When electrons in HfS2 (R-3m) is calculated with r²SCAN + spin-orbit coupling (remark: The undoped crystal's own electrons and holes change the coefficient by 10 μV/K or more up to 10¹⁸ per cm³ at 900 K, and the second set's often at heavier doping and lower temperature too. Those values hang on the gap, and on giving electrons and holes the same relaxation time. r2SCAN usually makes a gap too narrow. HSE06 gives these bands a gap of 1.75 eV), the highest power factor normalised by the relaxation time at 300 K is 16 ×10¹⁰ W/(m K² s), the highest power factor normalised by the relaxation time at 600 K is 43 ×10¹⁰ W/(m K² s) and the highest power factor normalised by the relaxation time at 900 K is 78 ×10¹⁰ W/(m K² s). When Rb2PtS2 (Immm) (T = 300 K) is calculated with r²SCAN+rVV10, the wavenumber below which modes carry 50% of the heat in a polycrystal with 100 nm grains is 58 cm⁻¹ and the wavenumber below which modes carry 90% of the heat in a polycrystal with 100 nm grains is 148 cm⁻¹. We ran r²SCAN+U on Co(VO)2(PO4)2·4H2O (P-1) and found that its vibrational contribution to the free energy at 50 K is 155 meV per atom, its vibrational contribution to the free energy at 100 K is 154 meV per atom, its vibrational contribution to the free energy at 200 K is 147 meV per atom, its vibrational contribution to the free energy at 298 K is 136 meV per atom, its vibrational contribution to the free energy at 600 K is 74 meV per atom and its vibrational contribution to the free energy at 1000 K is -53 meV per atom. We ran r2SCAN on CdAl4As4Se (R3m) and found that its ordinary refractive index is 2.800 and its index of refraction for c-polarized light is 2.850. When NiCo2SiO4 (Cm) is calculated with r²SCAN+U, the DOS-weighted average phonon frequency ωav is 379 cm⁻¹, the Debye temperature from the first moment of the phonon density of states is 727 K, the largest gap in the phonon spectrum is 266 cm⁻¹, the zero-point vibrational energy (ZPVE) is 70.5 meV per atom and the specific heat cv at 298 K is 0.553 J/(g K). We ran r²SCAN+rVV10 on CrPSeS3 (C2/m) and found that its one-dimensional r.m.s. amplitude of vibration of chromium atoms at 298 K is 0.092 angstrom, its one-dimensional r.m.s. amplitude of vibration of phosphorus atoms at 298 K is 0.093 angstrom, its one-dimensional r.m.s. amplitude of vibration of selenium atoms at 298 K is 0.096 angstrom and its one-dimensional r.m.s. amplitude of vibration of sulfur atoms at 298 K is 0.106 angstrom. When hole transport in hafnium oxysulfide (HfOS) (P2_13) is calculated with HSE06 + spin-orbit coupling, the 600 K Seebeck coefficient when doped to 1e+18 carriers per cubic centimeter is 639 uV/K, the 600 K Seebeck coefficient when doped to 1e+19 carriers per cubic centimeter is 442 uV/K, the 600 K Seebeck coefficient when doped to 1e+20 carriers per cubic centimeter is 250 uV/K and the 600 K Seebeck coefficient when doped to 1e+21 carriers per cubic centimeter is 104 uV/K. When perovskite scandium chromite is calculated with r²SCAN+U and HSE06, the total (electronic + ionic) dielectric constant is 19. When Dy3BeCrS7 (P63) (at 600 K) is calculated with r2SCAN, the v_median of heat carriers along the axis of smallest κ is 1.7 km s⁻¹ and the median lifetime of phonons carrying heat along the worst-conducting direction is 6.9 ps. We ran r2SCAN on SrYCuSe2S (Cmcm) (T = 300 K) and found that its κL along a in a single 100 nm grain is 2.4 W/(m K), its κL ∥ b (within one 100 nm grain) is 0.99 W/(m K) and its intragranular κ_lat along the c axis (grain size 100 nm) is 1.4 W/(m K). We ran PBEsol + spin-orbit coupling on antiperovskite La3PbC and found that its superconducting gap parameter Δ is 0.60 meV, its relative spread of the superconducting gap is 90 %, its London penetration length is 93 nm, its ξ is 81 nm, its electronic heat capacity coefficient renormalised by electron-phonon coupling is 11 mJ/(K² mol of formula units) and its DOS at EF summed over both spin channels is 0.51 per eV per atom. When trirutile-type lithium hexafluorotitanate is calculated with r2SCAN, the distance to the convex hull is 0.0 meV per atom, the cohesive energy Ec is 4.96 eV/atom and the calculated density is 3.08 g/cm^3. We ran r²SCAN + spin-orbit coupling on hole transport in Na3As-type trirubidium antimonide (remark: The undoped crystal's own electrons and holes change the coefficient by 10 μV/K or more up to 10¹⁹ per cm³ at 600 K and up to 10²⁰ at 900 K, and the second set's often at heavier doping and lower temperature too. Those values, of which some even have their sign reversed, hang on the gap, and on giving electrons and holes the same relaxation time. r2SCAN usually makes a gap too narrow. HSE06 gives these bands a gap of 0.59 eV) and found that its 600 K Seebeck coefficient when doped to 1e+18 carriers per cubic centimeter is -296 uV/K, its 600 K Seebeck coefficient when doped to 1e+19 carriers per cubic centimeter is 195 uV/K, its 600 K Seebeck coefficient when doped to 1e+20 carriers per cubic centimeter is 391 uV/K and its 600 K Seebeck coefficient when doped to 1e+21 carriers per cubic centimeter is 196 uV/K. We ran r2SCAN on BaSr2TiO5 (Immm) and found that its vibrational frequency with the highest IR intensity is 309 cm⁻¹, its absolute infrared intensity of the most intense band is 2165 km/mol, its sum of infrared (IR) band intensities is 10203 km/mol and its highest infrared-active longitudinal optical mode frequency is 667 cm⁻¹. When orthorhombic cupric sulfide (Cmcm) is calculated with HSE06 + spin-orbit coupling, the intrinsic S at T = 300 K (DOS scattering model) is -1 uV/K, the intrinsic S at T = 600 K (DOS scattering model) is -2 uV/K and the intrinsic S at T = 900 K (DOS scattering model) is -1 uV/K. We ran r2SCAN on LaBN2 (P-1) (T = 300 K) and found that its wavenumber below which modes carry 50% of the heat in a polycrystal with 100 nm grains is 73 cm⁻¹ and its wavenumber below which modes carry 90% of the heat in a polycrystal with 100 nm grains is 238 cm⁻¹. When Sc2TiO5 (Cmc2_1) is calculated with r2SCAN, the thermal expansion contribution to the band gap temperature coefficient at 300 K is -0.04 meV/K, the band gap shift due to zero-point lattice expansion is -17 meV and the lattice-expansion term of the band-gap renormalisation at 300 K is -22 meV. We ran r²SCAN + spin-orbit coupling on hole transport in Ca2Zr3O8 (C2/m) and found that its highest power factor normalised by the relaxation time at 300 K is 24 ×10¹⁰ W/(m K² s), its highest power factor normalised by the relaxation time at 600 K is 32 ×10¹⁰ W/(m K² s) and its highest power factor normalised by the relaxation time at 900 K is 33 ×10¹⁰ W/(m K² s). We ran r²SCAN and r²SCAN+rVV10 on Rb3BP2 (C2/c) and found that its electronic part of the relative permittivity (εel) is 4.01, its ionic part of the relative permittivity is 3.79, its refraction index is 2.00, its Δn is 0.421, its reflectance in the transparent region below the gap is 0.112 and its electronic polarizability volume is 22.8 Å³ per formula unit. We ran r²SCAN + spin-orbit coupling on ZrSe2S (P2_1/m) (remark: The undoped crystal's own electrons and holes change the coefficient by 10 μV/K or more up to 10¹⁸ per cm³ at 600 K and up to 10¹⁹ at 900 K, and the second set's often at heavier doping and lower temperature too. Those values, of which some even have their sign reversed, hang on the gap, and on giving electrons and holes the same relaxation time. r2SCAN usually makes a gap too narrow. HSE06 gives these bands a gap of 1.25 eV) and found that its thermopower S (undoped, best-conducting direction, 600 K) is -770 uV/K, its thermopower S (undoped, best-conducting direction, 900 K) is -570 uV/K, its Seebeck coefficient α without doping (second most conductive axis, T = 600 K) is 706 uV/K, its Seebeck coefficient α without doping (second most conductive axis, T = 900 K) is 538 uV/K, its S (undoped, third-best conducting axis, 600 K) is 32 uV/K and its S (undoped, third-best conducting axis, 900 K) is 95 uV/K. When CaCrP2O7 (P-1) is calculated with r²SCAN+U, the distance to the convex hull is 26 meV per atom and the calculated density is 3.32 g/cm^3. When GeIrSe (P2_1) is calculated with r2SCAN, the maximum phonon frequency is 318 cm⁻¹, the highest LO phonon frequency at Γ is 318 cm⁻¹, the DOS-weighted average phonon frequency ωav is 186 cm⁻¹, the Debye temperature from the first moment of the phonon density of states is 357 K, the largest gap in the phonon spectrum is 17 cm⁻¹ and the zero-point vibrational energy (ZPVE) is 34.6 meV per atom. We ran r2SCAN on Ag2AsS2 (C2/m) and found that its maximum phonon frequency is 388 cm⁻¹, its DOS-weighted average phonon frequency ωav is 154 cm⁻¹, its Debye temperature from the first moment of the phonon density of states is 295 K, its largest gap in the phonon spectrum is 73 cm⁻¹, its zero-point vibrational energy (ZPVE) is 28.6 meV per atom and its specific heat cv at 298 K is 0.330 J/(g K). When hole transport in potassium bromoplatinite (K2PtBr4) (P4/mmm) is calculated with r²SCAN + spin-orbit coupling (remark: The undoped crystal's own electrons and holes change the coefficient by 10 μV/K or more up to 10¹⁸ per cm³ at 900 K, and the second set's often at heavier doping and lower temperature too. Those values hang on the gap, and on giving electrons and holes the same relaxation time. r2SCAN usually makes a gap too narrow. HSE06 gives these bands a gap of 2.53 eV), the 900 K Seebeck coefficient when doped to 1e+18 carriers per cubic centimeter is 752 uV/K, the 900 K Seebeck coefficient when doped to 1e+19 carriers per cubic centimeter is 592 uV/K, the 900 K Seebeck coefficient when doped to 1e+20 carriers per cubic centimeter is 394 uV/K and the 900 K Seebeck coefficient when doped to 1e+21 carriers per cubic centimeter is 195 uV/K.